First-principles data

We ran harmonic transition-state theory on optB88-vdW//rev-vdW-DF2 on N₂H₄* dissociation to NH₂NH* and H* on the Rh(211) surface at a Cp precoverage of 1.7 nm⁻² (simulation cell of 1.78 nm² in the surface plane) (remark: the same calculation in rev-vdW-DF2 missed its lab check on clean surfaces' barriers; the search may have missed a lower arrangement of the layer) and found that its 200 °C forward rate constant, log10(k/s⁻¹) is 7.9, its 300 °C forward rate constant, log10(k/s⁻¹) is 8.8, its 400 °C forward rate constant, log10(k/s⁻¹) is 9.4 and its log10 of the reverse rate coefficient in s⁻¹ per surface site at 300 °C, for unit coverages of the reacting species is 2.9. We ran harmonic transition-state theory on RPBE//rev-vdW-DF2 on *RuO₄ → *RuO₃ + *O on NH*-precovered Ru(101̄5), 8.9 NH* nm⁻² (simulation cell of 1.35 nm² in the surface plane) (remark: the layer rearranges into a higher form than its reference, and a lower one may exist; no saddle, as the path falls straight to the products; may be too fast, as any rise to the separated fragments isn't counted; further bonds break past the saddle) and found that its 200 °C forward rate constant, log10(k/s⁻¹) is 6.9, its 300 °C forward rate constant, log10(k/s⁻¹) is 7.8, its 400 °C forward rate constant, log10(k/s⁻¹) is 8.5 and its log₁₀ of the reaction probability per gas-surface collision at 300 °C, without blocking by the layer is 0.0. When the reaction Ti(CH3)2Cp2* → Ti(CH3)Cp2* + CH3* on Si/Ti-terminated C54-TiSi2(131) (axes a < b < c) is calculated with harmonic transition-state theory on r2SCAN+rVV10//rev-vdW-DF2 (remark: the same calculation in rev-vdW-DF2 missed its lab check on barriers; the barrier may be too low, as DFT didn't follow the whole path), the 200 °C forward rate constant, log10(k/s⁻¹) is 10.6, the 300 °C forward rate constant, log10(k/s⁻¹) is 11.2, the 400 °C forward rate constant, log10(k/s⁻¹) is 11.6 and the log10 of the reactive uptake coefficient per gas-surface collision at T = 300 °C is 0.0. When the dissociation of adsorbed SiH₂Cl₂ into adsorbed SiHCl₂ and H on the O-covered, Si-terminated Mo₃Si(110) surface (17.0 O nm⁻²) (simulation cell of 1.35 nm² in the surface plane) is calculated with harmonic transition-state theory on RPBE//rev-vdW-DF2 (remark: the surface itself rearranges; the layer rearranges into a lower form than its reference; it may split as it lands; the layer has a lower arrangement that the search missed; the barrier may be too high, as the path starts above the reactants' lowest state; counts from the reactant's rearranged layer; the top may be too high, as its layer is in a higher form than the reactant's; the search may have missed a lower arrangement of the layer; may include a further rebuilding of the surface; the reactant is unbound in this method, so this means little), the 200 °C forward rate constant, log10(k/s⁻¹) is -65.7, the 300 °C forward rate constant, log10(k/s⁻¹) is -52.2 and the 400 °C forward rate constant, log10(k/s⁻¹) is -42.7. We ran harmonic transition-state theory on rev-vdW-DF2 on the reaction NiCp(NO)* → Ni(NO)* + (Cp)* on Ni-terminated δ-Ni2Si(100) (axes b < a < c) (remark: this method missed its lab check on barriers; an adsorbate's ring lies on the surface, and has nearly left its metal) and found that its 200 °C forward rate constant, log10(k/s⁻¹) is 1.6, its 300 °C forward rate constant, log10(k/s⁻¹) is 3.7 and its 400 °C forward rate constant, log10(k/s⁻¹) is 5.1. We ran harmonic transition-state theory on r2SCAN+rVV10//rev-vdW-DF2 on the Langmuir–Hinshelwood reaction of Ta(CH₃)₃(NH₂)Cl₂* with H* yielding Ta(CH₃)₂(NH₂)Cl₂* and CH₄* on N-terminated epsilon-TaN(101̄1) (remark: the same calculation in rev-vdW-DF2 missed its lab check on barriers; a bond is so stretched that an adsorbate may be little more than its pieces; a pose with a barely broken bond is lower; the barrier may be far too high, as the path may not begin at the reactant's lowest pose; the path may not begin at the reactant's pose; no saddle, as the path falls straight to the products) and found that its log10 of the forward reaction rate per site in s⁻¹ at unit coverages and 300 °C is 0.4 and its log10 of the forward reaction rate per site in s⁻¹ at unit coverages and 400 °C is 2.2. When the reaction Al(CH3)2(Cp)* → Al(CH₃)₂* + (Cp)* on Al/Co-terminated CoAl(110) is calculated with harmonic transition-state theory on optB88-vdW//rev-vdW-DF2 (remark: the same calculation in rev-vdW-DF2 missed its lab check on barriers; an adsorbate's ring lies on the surface, and has nearly left its metal; a lower path, on which other bonds change too, may exist; further bonds break past the saddle), the 200 °C forward rate constant, log10(k/s⁻¹) is 10.7, the 300 °C forward rate constant, log10(k/s⁻¹) is 11.1 and the 400 °C forward rate constant, log10(k/s⁻¹) is 11.3. When the reaction MoH(Cp)* → Mo(Cp)* + H* on Mo/Si-terminated tetragonal MoSi2(110) is calculated with harmonic transition-state theory on r2SCAN+rVV10//rev-vdW-DF2 (remark: the same calculation in rev-vdW-DF2 missed its lab check on barriers), the 200 °C forward rate constant, log10(k/s⁻¹) is 4.9, the 300 °C forward rate constant, log10(k/s⁻¹) is 6.6, the 400 °C forward rate constant, log10(k/s⁻¹) is 7.9 and the log10 of the reverse rate coefficient in s⁻¹ per surface site at 300 °C, for unit coverages of the reacting species is 13.1. When reaction of adsorbed Co(tmeda)Cl₂ with adsorbed SiI₃ to give adsorbed Co(tmeda)Cl and adsorbed SiClI₃ on Co/Si-terminated CoSi₂(110) (tmeda: tetramethylethylenediamine) is calculated with harmonic transition-state theory on optB88-vdW//rev-vdW-DF2 (remark: the same calculation in rev-vdW-DF2 missed its lab check on barriers; close to its periodic image, so may depend on the cell's size; only an estimate, as no saddle converged), the log10 of the forward reaction rate per site in s⁻¹ at unit coverages and 200 °C is 6.1, the log10 of the forward reaction rate per site in s⁻¹ at unit coverages and 300 °C is 7.3, the log10 of the forward reaction rate per site in s⁻¹ at unit coverages and 400 °C is 8.2 and the log10 of the reverse rate coefficient in s⁻¹ per surface site at 300 °C, for unit coverages of the reacting species is 11.3. When the reaction CO* → C* + O* on Si-terminated NiSi2(111) precovered with 15.6 Si per nm² (1.15 nm² cell) is calculated with harmonic transition-state theory on RPBE//rev-vdW-DF2 (remark: the barrier may be too high, as the path starts above the reactants' lowest state; the surface itself rearranges), the 200 °C forward rate constant, log10(k/s⁻¹) is -6.7, the 300 °C forward rate constant, log10(k/s⁻¹) is -3.9, the 400 °C forward rate constant, log10(k/s⁻¹) is -2.0 and the log10 of the reactive uptake coefficient per gas-surface collision at T = 300 °C is -18.7. When the ALD surface step MoO₂I₂* + H* → MoO₂I* + HI* on Mo(110) with 10.7 nm⁻² of preadsorbed H (simulation cell of 1.12 nm² in the surface plane) is calculated with harmonic transition-state theory on r2SCAN+rVV10//rev-vdW-DF2 (remark: the same calculation in rev-vdW-DF2 missed its lab check on clean surfaces' barriers; it may split as it lands; the path's real top is probably higher; only an estimate, as no saddle converged; may be too fast, as any rise to the separated fragments isn't counted), the log10 of the forward reaction rate per site in s⁻¹ at unit coverages and 200 °C is -14.6 and the log10 of the forward reaction rate per site in s⁻¹ at unit coverages and 300 °C is -9.7. We ran harmonic transition-state theory on RPBE//rev-vdW-DF2 on Al(CH₃)₃Cl_ads + Cu_ads → Al(CH₃)₂Cl_ads + Cu(CH₃)_ads on the θ-CuAl₂(101) surface terminated by both Al and Cu (remark: the barrier may be too low, as DFT didn't follow the whole path; a lower minimum lies just before the saddle) and found that its log10 of the forward reaction rate per site in s⁻¹ at unit coverages and 200 °C is 8.8, its log10 of the forward reaction rate per site in s⁻¹ at unit coverages and 300 °C is 9.5 and its log10 of the forward reaction rate per site in s⁻¹ at unit coverages and 400 °C is 9.9. We ran harmonic transition-state theory on RPBE//rev-vdW-DF2 on the reaction Ni(CH2CHCH2)2* → Ni(CH2CHCH2)* + CH2CHCH2* on Al/Ni-terminated NiAl(110) precovered with 10.7 H per nm² (0.94 nm² cell) (remark: the layer rearranges into a higher form than its reference, and a lower one may exist; may be too fast, as any rise to the separated fragments isn't counted; the reactant is unbound in this method, so this means little) and found that its 200 °C forward rate constant, log10(k/s⁻¹) is 13.0, its 300 °C forward rate constant, log10(k/s⁻¹) is 13.1 and its 400 °C forward rate constant, log10(k/s⁻¹) is 13.1. When the reaction Ir(EtCp)(chd)* → Ir(EtCp)* + chd* on Ir(211) precovered with 7.7 CO per nm² (1.82 nm² cell, chd: 1,3-cyclohexadiene) is calculated with harmonic transition-state theory on rev-vdW-DF2 (remark: this method missed its lab check on clean surfaces' barriers; an adsorbate's ring lies on the surface, and has nearly left its metal; the barrier may be far too high, as the path may not begin at the reactant's lowest pose; the saddle has no imaginary mode on a rigid slab; may be too fast, as any rise to the separated fragments isn't counted), the 200 °C forward rate constant, log10(k/s⁻¹) is -2.1, the 300 °C forward rate constant, log10(k/s⁻¹) is 0.8 and the 400 °C forward rate constant, log10(k/s⁻¹) is 2.9. We ran harmonic transition-state theory on RPBE//rev-vdW-DF2 on the reaction Si(CH3)(OC(CH3)(CHC(CH3)(O)))* → acac* + SiCH3* on Pt(111) (acac: acetylacetonate) and found that its 200 °C forward rate constant, log10(k/s⁻¹) is 6.9, its 300 °C forward rate constant, log10(k/s⁻¹) is 8.1, its 400 °C forward rate constant, log10(k/s⁻¹) is 9.0 and its log10 of the reverse rate coefficient in s⁻¹ per surface site at 300 °C, for unit coverages of the reacting species is 11.7. We ran harmonic transition-state theory on r2SCAN+rVV10//rev-vdW-DF2 on Zr(C₂H₅)F₃* → ZrF₃* + C₂H₅* on D0₂₃ ZrAl₃(110) (Al-terminated) (remark: the same calculation in rev-vdW-DF2 missed its lab check on barriers) and found that its 200 °C forward rate constant, log10(k/s⁻¹) is 3.4, its 300 °C forward rate constant, log10(k/s⁻¹) is 5.2, its 400 °C forward rate constant, log10(k/s⁻¹) is 6.6 and its log10 of the reverse rate coefficient in s⁻¹ per surface site at 300 °C, for unit coverages of the reacting species is 9.6. We ran harmonic transition-state theory on optB88-vdW//rev-vdW-DF2 on the surface reaction cyclo[C(CH)CHCHCHCH]* → CHCHCHCHCCH* over the Hf/N-terminated (100) plane of HfN (remark: the same calculation in rev-vdW-DF2 missed its lab check on barriers) and found that its 200 °C forward rate constant, log10(k/s⁻¹) is -0.7, its 300 °C forward rate constant, log10(k/s⁻¹) is 1.8, its 400 °C forward rate constant, log10(k/s⁻¹) is 3.6 and its log10 of the reverse rate constant in s⁻¹ at 300 °C is 6.3. When the reaction CH4* → CH3* + H* on Al-terminated Ni2Al3(10-11) is calculated with harmonic transition-state theory on optB88-vdW//rev-vdW-DF2 (remark: the same calculation in rev-vdW-DF2 missed its lab check on barriers), the 200 °C forward rate constant, log10(k/s⁻¹) is -0.4, the 300 °C forward rate constant, log10(k/s⁻¹) is 1.3, the 400 °C forward rate constant, log10(k/s⁻¹) is 2.6, the log10 of the reverse rate coefficient in s⁻¹ per surface site at 300 °C, for unit coverages of the reacting species is -2.0 and the log10 of the reactive uptake coefficient per gas-surface collision at T = 300 °C is -9.6. We ran harmonic transition-state theory on rev-vdW-DF2 on SiCl₃OH* → SiCl₃* + OH* on silicon-terminated tetragonal WSi₂(112) with 12.9 preadsorbed O/nm² (simulation cell of 1.24 nm² in the surface plane) (remark: this method missed its lab check on clean surfaces' barriers; the surface itself rearranges; it may split as it lands; may include a further rebuilding of the surface; only an estimate, as no saddle converged) and found that its 200 °C forward rate constant, log10(k/s⁻¹) is -5.6, its 300 °C forward rate constant, log10(k/s⁻¹) is -2.2 and its 400 °C forward rate constant, log10(k/s⁻¹) is 0.2. When the reaction CHCHCHCHCCH* → CHCCHCHCHC* + H* on Cu(111) is calculated with harmonic transition-state theory on optB88-vdW//rev-vdW-DF2 (remark: the same calculation in rev-vdW-DF2 missed its lab check on barriers), the 200 °C forward rate constant, log10(k/s⁻¹) is 8.0, the 300 °C forward rate constant, log10(k/s⁻¹) is 8.9, the 400 °C forward rate constant, log10(k/s⁻¹) is 9.6 and the log10 of the reverse rate coefficient in s⁻¹ per surface site at 300 °C, for unit coverages of the reacting species is 8.0. We ran harmonic transition-state theory on RPBE//rev-vdW-DF2 on the surface reaction Al(C₂H₅)Cl₂_ads → Al(C₂H₅)Cl_ads + Cl_ads on RuAl(110), Al/Ru termination (remark: the saddle is mainly another motion than the bond's breaking) and found that its 200 °C forward rate constant, log10(k/s⁻¹) is 11.0, its 300 °C forward rate constant, log10(k/s⁻¹) is 11.4, its 400 °C forward rate constant, log10(k/s⁻¹) is 11.7, its log10 of the reverse rate coefficient in s⁻¹ per surface site at 300 °C, for unit coverages of the reacting species is 12.6 and its log10 of the reactive uptake coefficient per gas-surface collision at T = 300 °C is 0.0. We ran harmonic transition-state theory on r2SCAN+rVV10//rev-vdW-DF2 on CH₂CHCH₂* dissociation to CH₂CHCH* and H* on NiSi(010) with mixed Ni/Si termination (indexed with b < a < c) (remark: the same calculation in rev-vdW-DF2 missed its lab check on barriers) and found that its 200 °C forward rate constant, log10(k/s⁻¹) is 5.9, its 300 °C forward rate constant, log10(k/s⁻¹) is 7.2, its 400 °C forward rate constant, log10(k/s⁻¹) is 8.0 and its log10 of the reverse rate coefficient in s⁻¹ per surface site at 300 °C, for unit coverages of the reacting species is 6.8. We ran harmonic transition-state theory on RPBE//rev-vdW-DF2 on SiF* scission (→ F* + Si*) on HfSi(210), Si-terminated, with lattice parameters b < c < a and found that its 200 °C forward rate constant, log10(k/s⁻¹) is 11.5, its 300 °C forward rate constant, log10(k/s⁻¹) is 11.7, its 400 °C forward rate constant, log10(k/s⁻¹) is 11.9 and its log10 of the reverse rate coefficient in s⁻¹ per surface site at 300 °C, for unit coverages of the reacting species is 4.7.